* tetragonal TlInSe2 [I4/mcm]: r2SCAN, corrected for spin-orbit coupling formation enthalpy -0.64 eV per atom